Simulation summary

Compound	Space group	Functional	Remark	ΔEf [eV/atom]
Ta3Au2	I4/mmm	DFT (r2SCAN)	-	-0.2
Sr4ZnCd	Cmmm	PET-MAD-S 1.6 (machine-learned potential)	-	-0.2
Cu2Ga2S5	P-3m1	rVV10	-	-0.5
Ba2AlGa3O8	P1	DFT (PBEsol)	-	-2.5
PtAu2Cu	Cmmm	hybrid DFT (HSE06)	-	-0.1
VNi2Si2	I4/mmm	optB86b-vdW	-	-0.4
Ta3W2V	P4/mmm	hybrid DFT (HSE06)	-	0.0
AgSn2Bi3	Cc	N12	doubtful: it includes the strain energy of another functional's geometry	0.2
Al7P6As	R3m	DFT (PBEsol)	-	-0.6
YPd6Si	P4/mmm	MACE-MPA-0 (machine-learned potential)	-	-0.6
silver chromite	Cmcm	hybrid DFT (HSE06)	-	-1.6
In3BP2Sb2	Pmm2	PET-MAD-S 1.6 (machine-learned potential)	-	0.0